- Ba2IrAuN (P4/mmm): r2SCAN+rVV10 g(E_F) 0.37 per eV per atom
- Mn2Co2NiPtGa2 (P-4m2): DFT (r2SCAN) g(E_F) 0.26 per eV per atom
- RuCuAl2 (P4/mmm): DFT (r2SCAN) g(E_F) 0.35 per eV per atom
- La8CuGa2 (C2/m): DFT (r2SCAN) g(E_F) 0.87 per eV per atom
- Sm2MnGa6 (Fm-3m): DFT (r2SCAN) g(E_F) 0.25 per eV per atom
- VTe2 (vanadium ditelluride) (P-6m2): r2SCAN+rVV10 g(E_F) 0.19 per eV per atom
- Hf2IrGe2 (C2/m): DFT (r2SCAN) g(E_F) 0.44 per eV per atom
- TiNbO4 (Cmmm): r2SCAN+U g(E_F) 0.25 per eV per atom
- HfNb2Au (P4mm): DFT (r2SCAN) g(E_F) 0.83 per eV per atom
- Mg2MnPd4Sb (R-3m): DFT (r2SCAN) g(E_F) 0.29 per eV per atom
- ScFeNiGe2 (I-4m2): DFT (r2SCAN) g(E_F) 0.48 per eV per atom
- Ba3YPd2O9 (P-3m1): DFT (r2SCAN) g(E_F) 0.55 per eV per atom
- Ti3Pt2Si3 (Cmcm): DFT (r2SCAN) g(E_F) 0.56 per eV per atom
- Nb3V8Ru (R3m): DFT (r2SCAN) g(E_F) 0.56 per eV per atom
- CoRh6Zn (C2/m): DFT (r2SCAN) g(E_F) 0.81 per eV per atom
- Sr2AuSn3 (Cm): DFT (r2SCAN) g(E_F) 0.51 per eV per atom